At the r2SCANh level, CaMgSe₂ (R-3m, #166) shows a calculated energy band gap of 3.47 eV. According to r2SCAN+rVV10, TlMoCl4 (P-1) has a density of 5.03 g/cm^3 and an E_coh per atom of 3.53 eV per atom. According to r2SCAN meta-GGA, NbMnZn (P-62m, #189) has a density of 7.65 g/cm^3, an E_coh per atom of 3.71 eV per atom and a Fermi-level density of states of 0.504 per eV per atom. According to r2SCAN+rVV10, ThGeF₈ (Pm, #6) has an enthalpy of formation of -3.49 eV per atom. According to r2SCAN meta-GGA, Ta₂RhIrSn₂ (Pmma, #51) has an enthalpy of formation of -0.23 eV per atom. At the r2SCAN meta-GGA level, Sc₃B₅C (Amm2, #38) shows a calculated energy band gap of 0.00 eV. According to DFT (PBE), Ga(OH)F₂ (Pna2₁, #33) has a net spin moment of 0.00 μB/atom. According to DFT (PBEsol), NdSn₅Sb₄ (R-3m, #166) has an enthalpy of formation of -0.17 eV per atom. At the r2SCAN meta-GGA level, ScMgCuHg (P4/nmm) (no spin) shows a density of 7.60 g/cm^3, an E_coh per atom of 2.84 eV per atom and a Fermi-level density of states of 0.539 per eV per atom. According to r2SCAN+rVV10, Ni(NH₃)₂I₂ (C2, #5) has a ferromagnetic stabilization energy relative to the lowest competing magnetic order of -1.8 meV per magnetic atom. At the HSE06+D3 level, LaSe₂ (P2₁/c, #14) shows a calculated lowest direct bandgap of 1.08 eV and a density of 6.64 g/cm^3. At the r2SCAN+U+rVV10 level, Li₂MnCl₅ (I4/m, #87) shows an enthalpy of formation of -1.54 eV per atom. At the r2SCAN+D4 level, SiH₂Se (Pnna, #52) shows an enthalpy of formation of -0.21 eV per atom. At the DFT (PBEsol) level, Li₃Sc₂V₂C (R-3m, #166) shows a density of 2.70 g/cm^3 and a Fermi-level density of states of 0.86 per eV per atom. At the r2SCAN meta-GGA level, Li₇Nd₂Te₆ (R3m, #160) shows a density of 4.51 g/cm^3, an energy above the lowest-energy combination of other phases of 34 meV/atom and a Fermi-level density of states of 0.13 per eV per atom. At the r2SCAN meta-GGA level, TiIr₃Te₆ (P-31c, #163) shows an enthalpy of formation of -0.44 eV per atom.